First-principles data

- CrV₂WN₄ [P-6m2], P-6m2 order with 18% unlike pairs: MS0 density of states within about 0.4 eV of the Fermi energy 0.533 states/eV per atom
- NaCdI3 [R-3], -1% biaxial strain in the (0001) plane: PBEsol+D3(BJ) calculated minimum direct band gap 2.361 eV
- Sr2Cu3O5 [Immm], +0.75% shear strain between [010] and [001]: DFT (PBEsol) calculated electronic band gap 0.00 eV
- Cu₆Se [R-3m]: DFT (r2SCAN) atomic volume 13.1 Å^3/atom